Simulation summary

AlAs (aluminum arsenide) (space group F-43m) (triaxial tension, σ1 = σ2 = σ3) was studied in DFT-r2SCAN, where its interatomic distance of the most elongated Al-As neighbor pair at 0% average linear strain equals 2.457 Å, its interatomic distance of the most elongated Al-As neighbor pair at 0.8% average linear strain equals 2.477 Å, its interatomic distance of the most elongated Al-As neighbor pair at 2% average linear strain equals 2.507 Å, its interatomic distance of the most elongated Al-As neighbor pair at 4% average linear strain equals 2.556 Å, its interatomic distance of the most elongated Al-As neighbor pair at 6% average linear strain equals 2.605 Å and its interatomic distance of the most elongated Al-As neighbor pair at 8% average linear strain equals 2.654 Å.